Simulation summary

compound; space group; case; theory; remark; result; lab value
C49 HfSi2; Cmcm; -; TM; -; density of states within about 0.4 eV of the Fermi level 0.279 states/eV per atom; -
tetragonal NiTi4Ge3(1 0 0) surface; I4/mcm; film thickness 9.7 Å; HSE; -; calculated band gap 0.00 eV; -
monoclinic ZnMgGeO4; Cm; -; rigid-ion Morse (force field); -; elastic Debye temperature 355.9 K; -
triclinic Cs4Se2TeS3; P1; -; MACE-MPA-0 (machine-learned potential); -; energy of formation -0.81 eV per atom; -
trigonal Al3Cu2Co; P3m1; -; vdW-DF; -; "density of states within about 0.4 eV of the Fermi level 0.486 states/eV per atom; spin polarisation near the Fermi level -14.84 %; largest spin moment on one atom 0.618 μB"; -
Cu2RhMg3; -; (110)-oriented film, thickness ≈ 9 Å; HSE; doubtful; density of states within about 0.2 eV of the Fermi level 0.508 states/eV per atom; -
tetragonal ZnPd2LaMg; I-4m2; neutral antisite zinc on the palladium sublattice, 25-atom simulation cell; r²SCAN+SOC; -; density of states within about 0.4 eV of the Fermi level 0.501 states/eV per atom; -
Na2UO4; Pbam; -; MACE-MPA-0 (machine-learned potential); -; energy of formation -2.78 eV per atom; formation enthalpy -452.5 kcal/mol, or -2.803 eV/atom (α, 298 K)
rhombohedral Co3Fe2(0001) surface; R-3m; film thickness 10.1 Å; optPBE-vdW; not the ground state; work function 5.33 eV; -
Cs2KInCl6; Fm-3m; (110) surface, 7.7 Å film; r²SCAN; -; surface energy 0.18 J/m²; -
tetragonal AlAgSe2; P4_2/m; -; GGA-PBEsol; -; energy of formation -0.50 eV per atom; -
orthorhombic Ti4O; Pmmm; -; EV93; -; density of states within about 0.4 eV of the Fermi level 0.704 states/eV per atom; -
V3W6Cr2; C2/m; -; PET-OMat-S (machine-learned potential); without LO-TO splitting; top optical phonon 306 cm⁻¹; -
tetragonal Zn2GeSiN4; I-4; germanium-site bismuth, substitution level 1/4; DFT-LDA; doubtful: the moment doesn't fit the electron count, so bands are partly filled on this k-mesh; "net spin moment of the cell 0.777 μB; largest spin moment on one atom 0.078 μB"; -
trigonal RhTeBr; P3m1; -; MGGAC; -; hole mass (harmonic mean over directions) 1.748 m_e; -
Cd2SePo; I-42d; -; HSE; -; energy of formation -0.58 eV per atom; -
rhombohedral Zn5Mg2S6Se; R3m; -; r²SCAN; -; "calculated widest gap near the Fermi level 2.379 eV; calculated gap between filled and empty levels 2.379 eV"; -
tetragonal Ru2LaGeSi; I4mm; neutral antisite germanium on the silicon sublattice, 25 atoms per supercell, pure elements as reference; r²SCAN; -; defect formation energy 0.53 eV; -
rhombohedral LaYSbBi; R3m; antimony-site selenium, substitution level 1/7; r²SCAN; doubtful; substitution energy -1.53 eV; -
In3Ga4AlAs8; Amm2; neutral In vacancy (site 2 of 3), 32-atom cell; HSE; -; "calculated widest gap near the Fermi level 0.700 eV; calculated gap between filled and empty levels 0.000 eV"; -
Ca3SiO5; P63mc; Ge substituting for Si, 1 in 4; DFT-LDA; doubtful: it includes the strain energy of another functional's geometry; substitution energy 3.63 eV; -
tetragonal CoRhSrAs2; I-4m2; -; HSE; -; calculated band gap 0.00 eV; -
hexagonal InPt2Gd(10-10) surface; P6_3/mmc; film thickness 7.9 Å; HSE; -; calculated band gap 0.00 eV; -
triclinic AlInSe2; P-1; -; GGA-PBEsol; -; calculated band gap 0.51 eV; -
monoclinic Cu3Si; C2/m; neutral carbon at an interstitial site, Cu-rich environment, 32 atoms per supercell; HSE; doubtful: it includes the strain energy of another functional's geometry; defect formation energy 2.98 eV; -
Mn2GaGe; I4mm; -; HSE; -; net moment 1.84 μB per atom; -
monoclinic MoRb2O2S2; C2/c; molybdenum-site tungsten, substitution level 1/4; GGA-PBEsol; doubtful: two programs disagree under PBEsol; substitution energy -0.42 eV; -
Mg3Au2Zn2; Cmmm; -; r²SCAN; -; density of states within about 0.2 eV of the Fermi level 0.261 states/eV per atom; -
monoclinic Ag4Au3Mg2; C2/m; neutral vacancy on the silver sublattice (next to 4 Ag, 4 Au and 4 Mg), 36 atoms per supercell, pure elements as reference; GGA-PBEsol; -; defect formation energy 0.95 eV; -
ZrCu2In; -; (110) film, about 9 Å thick, with Co for the outermost Cu; HSE; doubtful; largest spin moment on one atom 1.839 μB; -
Sr2La4Sn3O2; I4/mmm; (101) surface, 4.8 Å film; GGA-PBEsol; -; work function 2.31 eV; -
tetragonal Pt5MgP; P4/mmm; phosphorus-site chlorine, substitution level 1/4; HSE; -; density of states within about 0.4 eV of the Fermi level 0.308 states/eV per atom; -